DFT results

GaB₃N₂P₂ (Cm), neutral boron-on-gallium antisite defect (3-fold site), 32-atom cell, from the pure elements / HSE06 (remark: doubtful: it includes the strain energy of another functional's geometry) / formation enthalpy -0.03 eV